Within RPBE, Re at the coincidence interface of Cu(111) with Si-terminated 3C-SiC(111) (one solute atom per 0.72 nm², matched at 13:9 surface cells, rotated by 13.9°, SiC strained by -1.4% and -1.4%) (remark: not checked against measurements; an idealized interface, with no sites tried inside the SiC) is found to have an E_seg at the most favorable segregation site, relative to a substitutional site in bulk Cu (negative if bound) of -1.02 eV.